Calculations on rock-salt ClLi (Fm-3m, #225) (element: Li, temperature: 600, vacancies: 2) with PET-MAD, by classical dynamics yield a log₁₀ D_tr of Li (or upper bound) at 600 K for a vacancy fraction of 2% on its sublattice (universal-potential MD) of -6.48 cm²/s, a base-10 logarithm of the lithium ion conductivity (or its upper limit) at 600 K with 2% vacancies on the lithium sublattice from molecular dynamics using a universal machine-learning potential of -1.43 S/cm and an E_a for Li diffusion (2% Li-site vacancies, uMLIP-MD) of 0.41 eV.